DFT results

Li4Na2HgPb (P4/mmm), +0.8% biaxial strain in the (001) plane | BLYP | D(E) averaged from about 0.2 eV below to about 0.2 eV above E_F 0.436 states/eV per atom | E_strained − E_unstrained 0.305 meV per atom | average in-plane stress (σ_xx + σ_yy)/2 (tensile > 0) 0.351 GPa